Computed values

compound & space group & system & functional & remark & result \\
\hline
clean C54-TiSi2(001) & - & surface Si atom (bonded to 2 Si and 4 Ti, and to O and Mo of the adsorbate; 0.2 Å below the adsorbate-free surface's top heavy atom) beside reacted MoO2Cl2 (split into ClMoO2 (on Si and Ti) and Cl (on Ti)), adsorbed at an areal density of 0.64/nm² & PBEsol ΔSCF on r2SCAN+rVV10 geometries & its lab check passed, but had no case like this; the thin slab distorts; the surface is metastable, as it has a lower form; other products may be lower & core-level Si 2p3/2 binding energy (from the Fermi level, calibrated to one measured line) 99.67 eV; core-level Si 2p3/2 binding-energy shift (relative to the substrate's own line) 0.51 eV \\
rhombohedral Pd3 Se2 Tl2 & R-3m & DFT-r2SCAN optimised crystal structure & PBEsol + Boltzmann transport with a constant relaxation time & the same calculation in r2SCAN missed its lab check on Hall coefficients for a constant mean free path & ordinary weak-field Hall coefficient at 295 K (negative if electron-like) (field along a) -0.065 ×10⁻¹⁰ m³/C; ordinary weak-field Hall coefficient at 295 K (negative if electron-like) (field along c) 0.284 ×10⁻¹⁰ m³/C; ordinary weak-field Hall coefficient at 295 K (negative if electron-like) (averaged over directions) 0.052 ×10⁻¹⁰ m³/C \\